{"formula": "Pd₂TeSe₃", "sg": "No. 4", "xc": "HSE06@PBE", "calculated widest gap near the Fermi level [eV]": 1.073, "calculated gap between filled and empty levels [eV]": 1.073}
{"formula": "Al₈P₇As", "sg": "No. 160", "xc": "r²SCAN+D3(BJ)", "calculated widest gap near the Fermi level [eV]": 1.597, "calculated gap between filled and empty levels [eV]": 1.597}